Simulation summary

ZnPtPd2 [P4/mmm]
functional: SCAN
electronic density of states near the Fermi level (within about 0.2 eV): 0.921 states/eV per atom

Cu3Si2 [R-3m, rhombohedral], +2.25% shear deformation between [0001] and [1-100]
functional: r2SCAN
electronic density of states near the Fermi level (within about 0.2 eV): 0.251 states/eV per atom
E_strain: 1.250 meV per atom
shear stress component: 1.429 GPa

Nb3Ta2Mo2 [R-3m, rhombohedral]
functional: PBEsol
electronic density of states near the Fermi level (within about 0.2 eV): 0.920 states/eV per atom
G_Hill: 54.71 GPa
VRH Young's modulus: 151.3 GPa
c11: 275.9 GPa
c12: 188.5 GPa
c13: 175.2 GPa

Cd4SnSe5 [I4/mmm, tetragonal], -2% [110] uniaxial strain
functional: PBEsol
electronic density of states near the Fermi level (within about 0.2 eV): 0.183 states/eV per atom
E_strain: 2.544 meV per atom
σ (uniaxial, tension positive): -1.942 GPa

KSrTi2O6 [P4/mmm]
functional: PBEsol
electronic density of states near the Fermi level (within about 0.2 eV): 0.448 states/eV per atom
G_Hill: 104.0 GPa
VRH Young's modulus: 259.7 GPa
c11: 303.4 GPa
c12: 120.6 GPa
c13: 89.47 GPa

Ti4AgAl3 [Pmmm, orthorhombic]
functional: r2SCAN
electronic density of states near the Fermi level (within about 0.2 eV): 0.910 states/eV per atom

VNi5 [C2/m, monoclinic], +1.5% axial strain along [001] at fixed cross-section
functional: r2SCAN
electronic density of states near the Fermi level (within about 0.2 eV): 1.008 states/eV per atom

YTiPt [P4/nmm, tetragonal], in the unit cell of YScPt
functional: WC
electronic density of states near the Fermi level (within about 0.2 eV): 1.120 states/eV per atom

WTa2 [P-1, triclinic]
functional: TM
electronic density of states near the Fermi level (within about 0.2 eV): 0.951 states/eV per atom

Ti6Al2As [P-62m, hexagonal]
functional: PBEsol
electronic density of states near the Fermi level (within about 0.2 eV): 0.852 states/eV per atom
G_Hill: 63.46 GPa
VRH Young's modulus: 163.6 GPa
c11: 217.4 GPa
c12: 80.16 GPa
c13: 105.0 GPa

TiAs [P-6m2, hexagonal], -3% (0001) biaxial strain
functional: LDA+SOC
electronic density of states near the Fermi level (within about 0.2 eV): 1.343 states/eV per atom
largest single-site spin moment (m_max): 0.280 μB
largest orbital moment magnitude on any atom: 0.009 μB

Ag3CoAl4 [P4/mmm, tetragonal]
functional: r²SCAN+rVV10
electronic density of states near the Fermi level (within about 0.2 eV): 0.269 states/eV per atom
spin polarization near the Fermi level: 3.77 %
largest single-site spin moment (m_max): 0.968 μB